Computed values

According to r2SCAN, Hf3Bi on amorphous HfO2 (remark: a learned potential made the glass; this method failed a lab check: effective work function on HfO₂) has an effective work function of 3.39 eV.

At the r2SCAN level, Rh3Cr on amorphous ZrO2 (remark: a learned potential made the glass; this method failed a lab check: effective work function on HfO₂) shows an effective work function of 4.54 eV.

At the r2SCAN level, Ir3W on amorphous ZrO2 (remark: a learned potential made the glass; this method failed a lab check: effective work function on HfO₂) shows an effective work function of 4.62 eV.

According to r2SCAN, Au3Al on amorphous SiO2 (remark: a learned potential made the glass) has an effective work function of 4.38 eV, a work function of the parted electrode of 4.75 eV and a unrelaxed work of separation of 0.304 J/m².

At the r2SCAN level, the interface between BiPt and a-SiO$_{2}$ (remark: a learned potential made the glass) shows an effective work function of 3.89 eV, a work function of the parted electrode of 3.87 eV and a unrelaxed work of separation of 0.033 J/m².

According to r2SCAN, BaCu on amorphous ZrO2 (remark: a learned potential made the glass; this method failed a lab check: effective work function on HfO₂) has an effective work function of 3.56 eV.

At the r2SCAN level, the interface between Sn$_{3}$Al and a-HfO$_{2}$ (remark: a learned potential made the glass; this method failed a lab check: effective work function on HfO₂) shows an effective work function of 3.82 eV.

According to r2SCAN, the interface between Bi$_{3}$Sr and a-HfO$_{2}$ (remark: a learned potential made the glass; this method failed a lab check: effective work function on HfO₂) has an effective work function of 3.55 eV.

At the r2SCAN level, the interface between Sn$_{3}$Tc and a-ZrO$_{2}$ (remark: a learned potential made the glass; this method failed a lab check: effective work function on HfO₂) shows an effective work function of 4.27 eV.

At the r2SCAN level, the interface between Mo$_{3}$Ir and a-HfO$_{2}$ (remark: a learned potential made the glass; this method failed a lab check: effective work function on HfO₂) shows an effective work function of 3.96 eV.

According to r2SCAN, Hf3In on amorphous ZrO2 (remark: a learned potential made the glass; this method failed a lab check: effective work function on HfO₂) has an effective work function of 3.64 eV.

According to r2SCAN, the interface between Hf$_{3}$Sc and a-SiO$_{2}$ (remark: a learned potential made the glass) has an effective work function of 3.50 eV, a work function of the parted electrode of 3.21 eV and a unrelaxed work of separation of 3.01 J/m².

At the r2SCAN level, the interface between Pd$_{3}$Ta and a-ZrO$_{2}$ (remark: a learned potential made the glass; this method failed a lab check: effective work function on HfO₂) shows an effective work function of 4.37 eV.

According to r2SCAN, the interface between Al$_{3}$In and a-ZrO$_{2}$ (remark: a learned potential made the glass; this method failed a lab check: effective work function on HfO₂) has an effective work function of 3.61 eV.

According to r2SCAN, the interface between Pd$_{3}$Ni and a-ZrO$_{2}$ (remark: a learned potential made the glass; this method failed a lab check: effective work function on HfO₂) has an effective work function of 4.84 eV.

At the r2SCAN level, the interface between BaNb and a-ZrO$_{2}$ (remark: a learned potential made the glass; this method failed a lab check: effective work function on HfO₂) shows an effective work function of 3.54 eV.

At the r2SCAN level, IrV on amorphous ZrO2 (remark: a learned potential made the glass; this method failed a lab check: effective work function on HfO₂) shows an effective work function of 4.32 eV.

According to r2SCAN, the interface between Ir$_{3}$Mo and a-HfO$_{2}$ (remark: a learned potential made the glass; this method failed a lab check: effective work function on HfO₂) has an effective work function of 4.59 eV.

At the r2SCAN level, the interface between Nb and a-ZrO$_{2}$ (remark: a learned potential made the glass; this method failed a lab check: effective work function on HfO₂) shows an effective work function of 3.89 eV.

At the r2SCAN level, the interface between Lu$_{3}$Y and a-HfO$_{2}$ (remark: a learned potential made the glass; this method failed a lab check: effective work function on HfO₂) shows an effective work function of 3.38 eV.

At the r2SCAN level, Ta3Ru on amorphous HfO2 (remark: a learned potential made the glass; this method failed a lab check: effective work function on HfO₂) shows an effective work function of 3.83 eV.

At the r2SCAN level, the interface between MgMo and a-HfO$_{2}$ (remark: a learned potential made the glass; this method failed a lab check: effective work function on HfO₂) shows an effective work function of 3.33 eV.

At the r2SCAN level, the interface between Ag$_{3}$W and a-Al$_{2}$O$_{3}$ (remark: a learned potential made the glass; this method failed a lab check: effective work function on HfO₂) shows an effective work function of 4.15 eV.

According to r2SCAN, the interface between Al$_{3}$Be and a-ZrO$_{2}$ (remark: a learned potential made the glass; this method failed a lab check: effective work function on HfO₂) has an effective work function of 3.69 eV.